| formula | space group | system | functional | remark | density of electronic states g(E) within roughly 0.2 eV on either side of the Fermi level [states/eV per atom] |
|---|---|---|---|---|---|
| Ba2Pt6GaAs | No. 166 | (11-20) slab, 6.7 Å film | r2SCAN | doubtful: the average over energy may be far from the value at the Fermi level itself, and can even change the other way | 0.498 |
| TiPd5Cu2 | I4/mmm | - | r²SCAN+SOC | - | 0.305 |